DFT results

crystal; space group; system; functional; remark; result
tetragonal tantalum nitride Ta4N5; I4/m, #87; Ti incorporated on the Ta sublattice, chemical potentials bounded by the elemental phases or spontaneous vacancy formation, competing compounds not considered; optB86b-vdW on r2SCAN geometries; not checked against measurements; "solution energy (Ta-rich, Ti from bulk Ti) -1.34 eV; solution energy (N-rich, Ti from bulk Ti) -3.90 eV"
hexagonal tantalum silicide TaSi2; P6222, #180; C40 phase, pure shear stress on the (0001) plane in the [-12-10] direction; r2SCAN meta-GGA; -; "true shear stress (at 1.4% shear strain) 2.11 GPa; true shear stress (at 3.5% shear strain) 5.24 GPa; true shear stress (at 7% shear strain) 10.3 GPa; true shear stress (at 10.5% shear strain) 14.9 GPa; true shear stress (at 14% shear strain) 18.8 GPa; true shear stress (at 17.5% shear strain) 21.4 GPa"
polar orthorhombic (Pca21) HfO2 with Ti on 6.25% of the cation sites; -; epitaxial constraint: polar phase (001), biaxial strain 0%, orientation of lowest energy for this phase, 1 SQS, Hf30Ti2O64; HSE06 on r2SCAN+rVV10 geometries; not checked against measurements; calculated band gap (counting any defect levels) 4.67 eV
hexagonal Ti3SiC2; P63/mmc, #194; Cr incorporated on the Ti sublattice, lowest-energy inequivalent site; optB86b-vdW on r2SCAN geometries; not checked against measurements; solution energy (against bulk Cr and bulk Ti) 1.64 eV